Computed values

With r²SCAN+rVV10, we obtain for a free-standing Hf₀.₅Zr₀.₅O₂ slab (parent phase: polar orthorhombic Pca21, orientation: (101), cation layers: 8) (polar c axis, layer-by-layer Hf/Zr ordering, 3 adsorbed NH₃ per face per 37 Å² surface unit cell) (remark: not checked against measurements; it may have no barrier to the lower form; only metastable) a polar displacement in the middle of the film as a fraction of the bulk value, along the bulk displacement direction of 59 %, a magnitude of the cation off-centring relative to the anions, parallel to the surface, at the centre of the film of 0.178 Å and a relative cation–anion displacement at the centre of the film (positive for cations shifted towards the positive surface) of 0.060 Å. With r²SCAN+rVV10, we obtain for a free-standing ZrO₂ slab (parent phase: polar orthorhombic Pca21, orientation: (111), cation layers: 5) (polar along c, each face carrying 4 × 2 F in place of 4 O per 46 Å²) (remark: not checked against measurements) a polar displacement in the middle of the film as a fraction of the bulk value, along the bulk displacement direction of 78 %, a magnitude of the cation off-centring relative to the anions, parallel to the surface, at the centre of the film of 0.230 Å and a relative cation–anion displacement at the centre of the film (positive for cations shifted towards the positive surface) of 0.068 Å.